Computed values

r2SCAN meta-GGA gives hexagonal Sc₆IrSb₂(101̄0) surface in No. 189 (Sc-terminated, with Sb beneath) a tensile surface stress averaged over directions of -0.2 N/m.
r2SCAN meta-GGA gives orthorhombic Ba₂CaF₆(110) surface in No. 71 (F-terminated, with 2 F beneath) a tensile surface stress averaged over directions of 1.1 N/m.